First-principles data

W(110)/a-Al₂O₃/W(110) (+6.2 O/nm²), interstitial O (3.3 Å into the electrode from the electrode's outer plane; nearest its centre are O at 0.0 Å, W at 2.0 Å and W at 2.0 Å) in a stack; PBEsol on r²SCAN geometries (remark: atoms' shifts narrowly missed their lab check; one small model of the interface; the stack has a lower, rebuilt form); initial-state W 4f binding-energy shift caused by the defect (one atom 3.2 Å from the defect's centre, the higher in value of 2 sorts there) 0.03 eV; initial-state W 4f binding-energy shift caused by the defect (mean over 4 atoms 3.6 Å from the defect's centre) 0.03 eV; initial-state W 4f binding-energy shift caused by the defect (one atom 3.7 Å from the defect's centre) -0.01 eV; initial-state W 4f binding-energy shift caused by the defect (mean over 2 atoms 3.8 Å from the defect's centre) 0.01 eV; initial-state W 4f binding-energy shift caused by the defect (one atom 3.9 Å from the defect's centre) -0.02 eV